DFT results

According to DFT-r2SCAN, Sb at the Σ9 (221)[1-10] symmetric tilt grain boundary in bcc Mo (substituting for Mo 1.1 Å from the boundary plane, one solute atom per 0.89 nm²) (remark: this method missed its lab check) has a segregation energy relative to a substitutional site in bulk Mo (negative = favorable segregation) of -0.65 eV.
According to DFT-r2SCAN, interfacial Au in the Mo(110)/N-TiN(111) coincidence interface (N-terminated TiN) (solute on the most open Mo site, one per 0.98 nm², 14:13 cell match, 0.8° rotation, TiN strain 0.2% and -2.7%) (remark: not checked against measurements; an idealized interface, with no sites tried inside the TiN) has a segregation energy relative to a substitutional site in bulk Mo (negative = favorable segregation) of -0.56 eV.